With a mean-field microkinetic model on rev-vdW-DF2 (worse than guessing on published processes), we obtain for thermal atomic layer deposition of TiSi2 on the Si-terminated (111) surface of C54-TiSi2 by sequential exposure to TiCl4, SiH4 and H2 (doses: 10 Pa for 2 s then 100 Pa for 10 s then 100 Pa for 10 s, with 5 s purges) (remark: this model missed its lab check; some by-products' volatility is assumed; saturation is unsure, as dense layers rebuild the surface; no growth of TiSi2; that may be false, as this functional puts deposition too far uphill) a net Si growth per cycle (100 °C) of 0.00 atoms/nm², a net Ti growth per cycle (100 °C) of 0.00 atoms/nm², a net Si growth per cycle (200 °C) of 0.016 atoms/nm² and a net Ti growth per cycle (200 °C) of 0.0081 atoms/nm².
Calculations on the thermal ALD cycle W(CO)6 → purge → SiH3N(CH3)2 → purge for WSi2 on Si-terminated WSi2(112) of the tetragonal phase (doses: 10 Pa for 2 s then 100 Pa for 10 s, with 5 s purges) with a mean-field microkinetic model on rev-vdW-DF2 (worse than guessing on published processes) (remark: this model missed its lab check; growth from the precursor alone may be false; the model has no sink for the precursor's carbon, so any that stays limits growth; saturation is unsure, as dense layers rebuild the surface; unlimited, CVD-like growth from an endless supply of gas, with solid SiC favoured) yield a net Si growth per cycle (300 °C) of 2.1 atoms/nm² and a net W growth per cycle (300 °C) of 1.0 atoms/nm².